DFT results

Compound, Space group, Case, Method, Volume [Å³ per atom]
Ru3PtAl4, R-3m, -0.75% biaxial strain in the (0001) plane, GGA-PBEsol, 13.2
RuCo3Al4, P4/mmm, -, r²SCAN, 11.8
AuAl8, "I4/mmm, tetragonal", -, GGA-PBEsol, 16.2
FePtNi14, "Amm2, orthorhombic", (100)-plane biaxial strain: -1.5%, r²SCAN, 10.8